Computed values

compound	space group	case	theory	remark	overall ΔE per removed atom [eV]
ScF$_{3}$ in its bulk form	Pm-3m	etch reaction ScF3(s) + N2H4(g) → ScF3(N2H4)(g)	r2SCAN+rVV10	-	2.21
bulk AlF3	R-3c	etch reaction AlF3(s) + 2 CH3COOH(g) → AlF(CH3COO)2(g) + 2 HF(g)	rev-vdW-DF2//r2SCAN+rVV10	only r2SCAN+rVV10 has a lab check's verdict	2.54
α-phase PdCl$_{2}$(110)	-	reaction Pd* + 2 Cl* + 2 Hhfac(g) → Pd vacancy + Pd(hfac)2(g) + 2 HCl(g) at a top Pd atom (originally bonded to 4 Cl), surface area of 1.55 nm² per cell	rev-vdW-DF2//r2SCAN+rVV10	r2SCAN+rVV10 missed its lab check on which materials etch	3.15
bixbyite-structure Y$_{2}$O$_{3}$(111) fluorinated to 3.1 F per nm²	-	reaction Y* + 3 F* + 3 HI(g) → Y vacancy + YI3(g) + 3 HF(g) at a top Y atom (originally bonded to 3 O and 3 F), surface area of 1.94 nm² per cell	RPBE//r2SCAN+rVV10	r2SCAN+rVV10 missed its lab check on which materials etch	6.58
bare (110) surface of rutile GeO$_{2}$	-	reaction Ge* + 4 Hacac(g) → Ge vacancy holding 4 H + Ge(acac)4(g) at a top Ge atom (originally bonded to 5 O), surface area of 1.43 nm² per cell	r2SCAN+rVV10	this method missed its lab check on which materials etch; sensitive to the slab's thickness	-1.14
MgCl$_{2}$ in its bulk form	R-3m	etch reaction MgCl2(s) + SMe2(g) → MgCl2(SMe2)(g)	RPBE//r2SCAN+rVV10	only r2SCAN+rVV10 has a lab check's verdict	0.81
HfF$_{4}$ in its bulk form	C2/c	etch reaction HfF4(s) + 2 N2H4(g) → HfF4(N2H4)2(g)	HSE06-D3(BJ)//r2SCAN+rVV10	only r2SCAN+rVV10 has a lab check's verdict	0.23
bulk Al2O3	R-3c	etch reaction 1/2 Al2O3(s) + 3 HCl(g) + CH3CN(g) → AlCl3(CH3CN)(g) + 1.5 H2O(g)	HSE06-D3(BJ)//r2SCAN+rVV10	only r2SCAN+rVV10 has a lab check's verdict	0.27
ZnCl$_{2}$ in its bulk form	Pna21	etch reaction ZnCl2(s) + HI(g) → ZnClI(g) + HCl(g)	RPBE//r2SCAN+rVV10	only r2SCAN+rVV10 has a lab check's verdict	0.18
CoCl$_{2}$ in its bulk form	R-3m	etch reaction CoCl2(s) + 2 Hdmae(g) → Co(dmae)2(g) + 2 HCl(g) (dmae = 2-dimethylaminoethoxide)	RPBE//r2SCAN+rVV10	only r2SCAN+rVV10 has a lab check's verdict	1.13
fluorinated anatase TiO$_{2}$(101), with 10.3 F per nm²	-	reaction Ti* + 4 F* + 2 H2(g) → Ti vacancy + TiH2F2(g) + 2 HF(g) at a top Ti atom (originally bonded to 4 O and 2 F), surface area of 1.16 nm² per cell	ωB97M-V//r2SCAN+rVV10	r2SCAN+rVV10 missed its lab check on which materials etch	7.44
LaCl$_{3}$(10$\bar{1}$0) surface	-	reaction La* + 3 Cl* + DME(g) → La vacancy + LaCl3(DME)(g) (DME = 1,2-dimethoxyethane) at a top La atom (originally bonded to 8 Cl), surface area of 1.96 nm² per cell	rev-vdW-DF2//r2SCAN+rVV10	not checked against measurements	2.78
SrF2(111)	-	reaction Sr* + 2 F* + 2 NH3(g) → Sr vacancy + Sr(NH2)2(g) + 2 HF(g) at a top Sr atom (originally bonded to 7 F), 1.29 nm² cell	HSE06-D3(BJ)//r2SCAN+rVV10	r2SCAN+rVV10 missed its lab check on which materials etch	9.92
CuBr(110) surface	-	reaction Cu* + Br* + NH3(g) → Cu vacancy + CuBr(NH3)(g) at a top Cu atom (originally bonded to 3 Br), surface area of 1.78 nm² per cell	HSE06-D3(BJ)//r2SCAN+rVV10	not checked against measurements; the whole slab distorted, so it may not be the real surface	1.33
SnF$_{4}$(001) surface	-	reaction Sn* + 4 F* + 4 CF3COOH(g) → Sn vacancy + Sn(CF3COO)4(g) + 4 HF(g) at a top Sn atom (originally bonded to 6 F), surface area of 1.65 nm² per cell	HSE06-D3(BJ)//r2SCAN+rVV10	r2SCAN+rVV10 missed its lab check on which materials etch	3.95
fluorinated m-HfO$_{2}$($\bar{1}$11), F areal density 18.3 × 10¹⁴ cm⁻²	-	reaction Hf* + 4 F* + 3 H2O(g) → Hf vacancy + HfF(OH)3(g) + 3 HF(g) at a top Hf atom (originally bonded to 6 F; already out on the surface, 6.3 Å from its lattice site), restructured surface, 1.31 nm² supercell	r2SCAN+rVV10	this method missed its lab check on which materials etch; the surface has many rebuilt forms, and lower ones may exist; the surface is metastable, as it has a lower form	4.21
GaF$_{3}$ in its bulk form	R-3c	etch reaction GaF3(s) + 2 CF3COOH(g) → GaF(CF3COO)2(g) + 2 HF(g)	ωB97M-V//r2SCAN+rVV10	only r2SCAN+rVV10 has a lab check's verdict	2.38
NiF$_{2}$(110) surface	-	reaction Ni* + 2 F* + 2 H(Me2amd)(g) → Ni vacancy + Ni(Me2amd)2(g) + 2 HF(g) (Me2amd = N,N'-dimethylacetamidinate) at a top Ni atom (originally bonded to 5 F), surface area of 1.20 nm² per cell	HSE06-D3(BJ)//r2SCAN+rVV10	r2SCAN+rVV10 missed its lab check on which materials etch	4.52
β-ZrF4(-111)	-	reaction Zr* + 4 F* + 3 HI(g) → Zr vacancy + ZrFI3(g) + 3 HF(g) at a top Zr atom (originally bonded to 6 F), 1.80 nm² cell	r2SCAN+rVV10	this method missed its lab check on which materials etch	3.63
fluorinated rutile SnO$_{2}$(110) surface with F coverage of 9.3 nm⁻²	-	reaction Sn* + 4 F* + 4 iPrOH(g) → Sn vacancy + Sn(OiPr)4(g) + 4 HF(g) at a top Sn atom (originally bonded to 5 O and 1 F), surface area of 1.29 nm² per cell	ωB97M-V//r2SCAN+rVV10	r2SCAN+rVV10 missed its lab check on which materials etch; sensitive to the slab's thickness	6.89
LiF in its bulk form	Fm-3m	etch reaction LiF(s) + 2 PEt3(g) → LiF(PEt3)2(g)	rev-vdW-DF2//r2SCAN+rVV10	only r2SCAN+rVV10 has a lab check's verdict	1.39
CdF$_{2}$ in its bulk form	Fm-3m	etch reaction CdF2(s) + 2 HCOOH(g) → Cd(HCOO)2(g) + 2 HF(g)	rev-vdW-DF2//r2SCAN+rVV10	only r2SCAN+rVV10 has a lab check's verdict	1.84
LaF$_{3}$(0001) surface	-	reaction La* + 3 F* + 2 CH3SH(g) → La vacancy + LaF(SCH3)2(g) + 2 HF(g) at a top La atom (originally bonded to 9 F), surface area of 1.33 nm² per cell	ωB97M-V//r2SCAN+rVV10	r2SCAN+rVV10 missed its lab check on which materials etch	8.41
Ni(111) carrying one adatom	-	reaction Ni* + 2 HCl(g) + 2 NH3(g) → NiCl2(NH3)2(g) + H2(g) at the added Ni atom (originally bonded to 3 Ni), surface area of 1.30 nm² per cell	rev-vdW-DF2//r2SCAN+rVV10	not checked against measurements; another spin state is close in energy	-2.32